HSE06 hybrid DFT predicts that Al₃P₂As [I4̄m2, No. 119] has a theoretical band gap of 2.2 eV. HSE06 hybrid DFT predicts that SrIrRhB₂ [I4̄m2, No. 119] has a theoretical band gap of 0.0 eV. DFT (PBEsol) gives TiTaNi2Al4 [Pmm2] (-3% uniaxial strain along [001]) a theoretical band gap of 0.0 eV. AM05 predicts that Mg₅NiO₆ [C2/m, No. 12] has a theoretical band gap of 1.3 eV. HSE06 hybrid DFT predicts that Sr2Hf3S8 [C2/m] (at 4 GPa) has a theoretical band gap of 2.5 eV. DFT (PBEsol) predicts that Mg₂Zn₃CdSe₄Te₂ [P1, No. 1] has a theoretical band gap of 1.3 eV. M06-HF predicts that RbInO2 [R-3m] has a theoretical band gap of 10.6 eV. DFT-LDA predicts that Nb₄CuIn [I422, No. 97] has a theoretical band gap of 0.0 eV. HSE06 hybrid DFT predicts that PtInSi [F4̄3m, No. 216] has a theoretical band gap of 0.0 eV. HSEsol predicts that BeZn₄SeTe₄ [Imm2, No. 44] (+1% biaxial strain in the (100) plane) has a theoretical band gap of 2.2 eV. HSE06 hybrid DFT gives BaAg2PtAu [I4mm] a theoretical band gap of 0.0 eV. DFT (PBEsol) gives AgInI4 [I-4] a theoretical band gap of 1.8 eV. HSE06+D3(BJ) gives BaS₂O₆ [R3, No. 146] (on the lattice of CaS2O6) a theoretical band gap of 7.5 eV. HSE12 gives SnSi₂ [I4̄m2, No. 119] a theoretical band gap of 1.0 eV. HSE06 hybrid DFT predicts that YAlO₃ perovskite (-1.6% biaxial strain in the (001) plane) has a theoretical band gap of 7.2 eV. WC predicts that ScCu₄In [F4̄3m, No. 216] (+1.6% uniaxial strain along [001]) has a theoretical band gap of 0.0 eV. r2SCAN meta-GGA gives Hf₃Ni₂Ga [P4/mmm, No. 123] a theoretical band gap of 0.0 eV. HISS+SOC predicts that Cu3Au-type Pt₃Sn (+0.5% biaxial strain in the (111) plane) has a theoretical band gap of 0.0 eV. DFT (PBEsol) predicts that ZrRhPdAl [I4̄m2, No. 119] has a theoretical band gap of 0.0 eV. rMS-RPBEl predicts that Sr₂AuP [R3m, No. 160] has a theoretical band gap of 0.7 eV. DFT (PBEsol) predicts that BaTa₂S₆ [P3̄1m, No. 162] has a theoretical band gap of 1.4 eV. HSE06+D3(BJ) gives Sn₃S₄Se₂ [C2/m, No. 12] (-1.5% uniaxial strain along [010]) a theoretical band gap of 1.4 eV. HISS predicts that stannite Cu₂ZnGeTe₄ has a theoretical band gap of 0.8 eV. Measurements on Sb2O5 (phase not stated) find a band gap of 3.0 eV (anodic passive film on the metal). DFT (PBEsol) predicts that Sb₂O₅ [Fdd2, No. 43] (-1% biaxial strain in the (001) plane) has a theoretical band gap of 1.3 eV.